When orthorhombic NO₅TiWY [#33] is calculated with HSEsol, the volume is 11 Å³ per atom.

We ran HSE06 on chalcopyrite BeGeN₂ and found that its magnetic moment is 0.0 Bohr magnetons per atom.

When the (210) facet of alpha-MoNa₂O₄ is calculated with r2SCAN, the E_surf is 0.6 J m-2.

When rhombohedral Bi₃Sb₆Sn [#160] is calculated with PBEsol, the electron-phonon resistivity at 300 K along the direction of highest conductivity is 23.49 μΩ·cm, the electrical resistivity anisotropy ratio (max/min) is 1.76, the phonon-limited electrical resistivity at 77 K from the Ziman formula is 5.89 μΩ·cm, the phonon-limited TCR at 300 K is 0.343 % per K, the Drude transport lifetime τtr at T = 300 K is 10.5 fs and the Drude plasma frequency ωp from PBEsol is 4.11 eV.

When Li4CuZnGe2 [P-4m2] is calculated with r2SCAN+rVV10, the shear modulus is 48 GPa and the elastic modulus is 115 GPa.

When rhombohedral B₂CHf₂ [#166] is calculated with r2SCAN, the magnetic moment is 0.0 Bohr magnetons per atom.

When rhombohedral O₈Si₂Sr₂Th [#166] is calculated with r2SCAN+rVV10, the magnetic moment is 0.0 Bohr magnetons per atom.

We ran r2SCAN+rVV10 on monoclinic AsGe₄In₄P₃Si₄ [#4] and found that its bulk modulus K is 74 GPa.

We ran r2SCAN on TaMoB2 [Amm2] and found that its density is 11.53 g/cm³, its energy relative to the most stable decomposition products is -5 meV per atom, its cohesive energy Ec is 7.20 eV/atom and its DOS at EF is 0.37 per eV per atom.

We ran r2SCAN+rVV10 on tetragonal BiCaTe₂Y [#129] and found that its shear modulus is 31 GPa and its elastic modulus is 77 GPa.

When cubic NbRhTa₂ [#225] is calculated with r2SCAN, the volume is 17 Å³ per atom.

When InGa3N4 [I-42m] is calculated with r2SCAN, the density is 6.38 g/cm³, the energy relative to the most stable decomposition products is 37 meV per atom and the cohesive energy Ec is 4.21 eV/atom.